Calculations on an In atom (with a share of the trapped electrons; neighbours O at 2.16, 2.20, 2.25 and 2.30 Å; nearest metal Zn at 2.64 Å; 5.22 Å from the defect) at interstitial H (charge -1; as a hydroxyl; nearest metals Ga at 2.5 Å, Ga at 2.6 Å, Zn at 2.6 Å, Ga at 2.8 Å and Zn at 2.9 Å) in a-InGaZnO4 (cooling rate 270 K/ps) with LAK ΔSCF on r2SCAN geometries (remark: not checked against measurements; a learned potential made the glass; it may ionize in a larger cell; metals trap two of the electrons, and in HSE06 such forms are almost never as stable as charge +1; without the cell's charged background, about 0.2 eV higher per unit of positive charge) yield a core-level In 3d binding-energy shift (relative to its element's mean in the defect-free film) of -0.76 eV.
With HSE06 ΔSCF, we obtain for an In atom (bonded to 5 O at 2.05 to 2.20 Å; 3.5 Å from the defect's centre; 6.6 Å into the amorphous In3GaZn2O8 from the interface) at an O vacancy with added 2 H (charge +4; 5.7 Å into the amorphous In3GaZn2O8 from the interface) in a stack of amorphous Al2O3/amorphous In3GaZn2O8 heterostructure (remark: atoms' shifts narrowly missed their lab check; one small model of the interface; includes a wider rearrangement of the stack; the passivant doesn't stay bonded at the defect; the defect has rebonded away from its first site) a core-level In 3d binding-energy shift (relative to the mean line inside the amorphous In3GaZn2O8 without the defect) of 1.30 eV.